First-principles data

[scalar-relativistic r2SCAN] neutral Al atom interacting with a neutral Sb atom in vacuum, lowest electronic state found, spin-unrestricted: ⟨S²⟩(R = 2 Å) = 0.00, ⟨S²⟩(R = 2.2 Å) = 2.01, ⟨S²⟩(R = 2.4 Å) = 2.01
[transition-state theory on r2SCAN+rVV10] SiOCH, modeled as methylated amorphous SiO2 with 2.8 Si-CH3 and 1.4 OH per nm², reaction O-H* + AlCl3 → O-AlCl2* + HCl at a full inhibitor layer of (dimethylamino)trimethylsilane (bound by SiMe3(NMe2) + H* → SiC3H9* + C2H7N; 0.7 per nm²), 1.45 nm² cell, gas at 10 Pa (remark: not checked against measurements; from a constrained structure, not a true saddle; one patch of a glass that a learned potential made; the slab may have a lower form; with estimated vibrations): log10 of net reaction events per site per second at 150 °C, disregarding competing reactions = -7.4, log10 of net reaction events per site per second at 250 °C, disregarding competing reactions = -5.7, log10 of net reaction events per site per second at 350 °C, disregarding competing reactions = -4.8
[scalar-relativistic r2SCAN] neutral Sr atom interacting with a neutral Lu atom in vacuum, lowest electronic state found, classical scattering by the repulsive part of the potential, Lu striking Sr at rest, by laboratory energy (remark: not checked against measurements): S_n at 300 eV = 677 eV Å², S_n at 899 eV = 1280 eV Å², S_n at 2997 eV = 2400 eV Å², S_n at 8991 eV = 4000 eV Å²
[HSE06 + Boltzmann transport with a constant mean free path] BaRu2P2 (space group I4/mmm), r2SCAN structure (remark: not checked against measurements): Δρ_⊥/ρ_0 (orbital, averaged over three axes, Bλ = 100 T·nm) = 0.39 %, Δρ_⊥/ρ_0 (orbital, averaged over three axes, Bλ = 1000 T·nm) = 20 %, longitudinal orbital MR (three-axis average, field × mean free path = 100 T nm) = 0.12 %, longitudinal orbital MR (three-axis average, field × mean free path = 1000 T nm) = 4.0 %
[DFT-LDA] TiO2 in the rutile structure with Ga on 2 of the Ti sites and 1 O site left vacant in 8 formula units, lowest arrangement found, (101) film clamped to the lattice of RuO2, space group P1, the ideal rutile cell's axes, single domain at 0 K and fixed strain (remark: the same calculation in r2SCAN+rVV10 missed its lab check; for one orientation of the dopants; undoped rutile TiO2 comes out much too soft): isotropic average of the static dielectric tensor = 77.1, out-of-plane ε(0) = 75.4, static relative permittivity along the a axis = 101, zero-frequency dielectric constant for E ∥ b = 79.7, static permittivity parallel to the c axis = 51.2
[rev-vdW-DF2//r2SCAN+rVV10] clean Cu(111), inhibitor layer of (dimethylamino)trimethylsilane (bound by SiMe3(NMe2) → SiC5H14N* + ½ H2), 1.48 nm² cell (remark: r2SCAN+rVV10 missed its lab check on layers' densities and losses; the full layer is unfavourable at 200 °C and 100 Pa; the full layer's count is a toss-up; this layer may not form): coverage at saturation, defined by site exhaustion or by further molecules gaining over 0.5 eV less than the first = 2.7 molecules per nm²
[r2SCAN on HSE06 geometries] monoclinic hafnium oxide, defect pair of a carbon dopant on an oxygen site and a carbon dopant on an oxygen site, charge +1, spin 1/2, on the O site with 3 Hf at a mean 2.08 Å and the O site with 3 Hf at a mean 2.08 Å, about C1 symmetry, nucleus: O with 4 Hf at 2.10 to 2.29 Å, 3.63 Å from the atom with the most spin: ¹⁷O nuclear quadrupole coupling e²Qq/h = 0.73 MHz, spin-up minus spin-down electron count in the atom's Voronoi cell = 0.017 electrons
[RPBE//rev-vdW-DF2] the reaction HCN* → CN* + H* on Si/Ti-terminated Ti5Si3(0001) (remark: its magnetic state may differ from rev-vdW-DF2's; the program warned about an electronic state): activation energy from the adsorbed reactant = 1.80 eV